First-principles data

* rhombohedral InZnScO4 (#160): MACE-MPA-0+D3(BJ) (machine-learned potential) ΔEf -2.38 eV/atom